{"compound": "pyrite-type O₂Pb", "space_group": "Pa-3, no. 205", "system": "Sb_Pb, 1 in 8", "method": "DFT (PBEsol)", "remark": "doubtful", "substitutional energy [eV]": -2.48}
{"compound": "Ir₃Zr₅", "space_group": "P6₃/mcm, no. 193", "system": "Hf_Zr (8-fold site), 1 in 20", "method": "hybrid DFT (HSE06)", "substitutional energy [eV]": -0.07}
{"compound": "AsGe₃LaRh₆", "space_group": "P-6m2, no. 187", "system": "Pb_Ge, 1 in 9", "method": "hybrid DFT (HSE06)", "substitutional energy [eV]": 1.87}
{"compound": "MoAl5", "space_group": "P6322", "system": "Bi substituting for Mo, 1 in 8", "method": "PET-OMAD-S (machine-learned potential)", "substitutional energy [eV]": 4.13}
{"compound": "La2Pd4AuSb3", "space_group": "C222", "system": "Pt substituting for Pd (site 2 of 3), 1 in 12", "method": "TM", "remark": "doubtful: it includes the strain energy of another functional's geometry", "substitutional energy [eV]": 0.10}
{"compound": "Mo₂Si₄TaTi", "space_group": "Pmm2, no. 25", "system": "W_Mo (next to 2 Mo, 6 Si and 4 Ta), 1 in 8", "method": "DFT (r2SCAN)", "substitutional energy [eV]": 0.41}
{"compound": "N₆Nb₄TaV", "space_group": "R3, no. 146", "system": "Ti_V, 1 in 4", "method": "r2SCAN-L", "remark": "doubtful: it includes the strain energy of another functional's geometry", "substitutional energy [eV]": -1.29}
{"compound": "CuNiP", "space_group": "F-43m, no. 216", "system": "Au_Ni, 1 in 8", "method": "optB88-vdW", "remark": "doubtful: it includes the strain energy of another functional's geometry", "substitutional energy [eV]": 1.53}
{"compound": "AgInTe2", "space_group": "I-42d", "system": "Cd substituting for In, 1 in 8", "method": "SCAN+rVV10", "remark": "doubtful: it includes the strain energy of another functional's geometry", "substitutional energy [eV]": 0.38}
{"compound": "tetrataenite (FeNi)", "system": "Pb_Fe, 1 in 16", "method": "DFT (PBEsol)", "substitutional energy [eV]": 1.65}
{"compound": "C₂InNb₄P", "space_group": "P-6m2, no. 187", "system": "S_P, 1 in 4", "method": "SOGGA", "substitutional energy [eV]": -0.22}
{"compound": "Ti3Ta2NbRu6", "space_group": "P4mm", "system": "Zr substituting for Ta (site 2 of 2), 1 in 4", "method": "SCAN", "remark": "doubtful: it includes the strain energy of another functional's geometry", "substitutional energy [eV]": -0.68}
{"compound": "NaCl-type SeSn", "system": "P_Se, 1 in 16", "method": "DFT-LDA", "remark": "doubtful", "substitutional energy [eV]": 0.94}
{"compound": "anticotunnite Mg₂Si", "system": "Ca_Mg (13-fold site), 1 in 32", "method": "DFT (r2SCAN)", "substitutional energy [eV]": -1.08}
{"compound": "antiferrodistortive O₃SrTi", "system": "Mg_Sr, 1 in 8", "method": "hybrid DFT (HSE06)", "substitutional energy [eV]": 2.94}
{"compound": "Al₂MgSe₄", "space_group": "P-42m, no. 111", "system": "P_Se, 1 in 16", "method": "AM05", "remark": "doubtful: it includes the strain energy of another functional's geometry", "substitutional energy [eV]": 2.05}
{"compound": "H₅K₃Pd", "space_group": "P4/mbm, no. 127", "system": "Ag_K (10-fold site), 1 in 12", "method": "DFT (PBEsol)", "substitutional energy [eV]": 1.26}
{"compound": "SiC", "space_group": "P3m1", "system": "Ir substituting for Si (site 5 of 5), 1 in 20", "method": "DFT (r2SCAN)", "remark": "doubtful", "substitutional energy [eV]": 4.66}
{"compound": "AlSc₂", "space_group": "P6₃/mmc, no. 194", "system": "Ga_Al, 1 in 12", "method": "MACE-MPA-0 (machine-learned potential)", "substitutional energy [eV]": -0.43}
{"compound": "Ga₇Hf", "space_group": "Fm-3m, no. 225", "system": "Sn_Ga (next to 12 Ga), 1 in 28", "method": "PET-OMAD-S (machine-learned potential)", "substitutional energy [eV]": 0.48}
{"compound": "Ag₂CdS₂Se₂Si", "space_group": "C2, no. 5", "system": "As_Se, 1 in 8", "method": "mBEEF", "remark": "doubtful: it includes the strain energy of another functional's geometry", "substitutional energy [eV]": 1.43}
{"compound": "Cu₂GePdSe₄", "space_group": "I-42m, no. 121", "system": "Sb_Se, 1 in 16", "method": "hybrid DFT (HSE06)", "substitutional energy [eV]": 0.53}
{"compound": "Al₂Au₃", "space_group": "Pnma, no. 62", "system": "Ag_Au (next to 6 Al and 4 Au), 1 in 24", "method": "BEEF-vdW", "remark": "doubtful: it includes the strain energy of another functional's geometry", "substitutional energy [eV]": 0.64}
{"compound": "C15 LaPt₂", "system": "Ni_Pt, 1 in 16", "method": "DFT (r2SCAN)", "substitutional energy [eV]": 1.11}